Calculated properties

formula & space group & system & method & log10 of O's tracer diffusion coefficient (or its upper limit) at 1500 K with 2% of its sites empty, in dynamics under a potential corrected by DFT [cm²/s] & log10 of O's ionic conductivity (or its upper limit) at 1500 K with 2% of its sites empty, in dynamics under a potential corrected by DFT [S/cm] & activation energy of O's diffusion with 2% of its sites empty, in dynamics under a potential corrected by DFT [eV] \\
\hline
Lu3Al5O12 & Ia-3d & element: O, temperature: 1500, vacancies: 2 & PET-MAD corrected by r²SCAN, by classical dynamics & -7.12 & -1.66 & 0.80 \\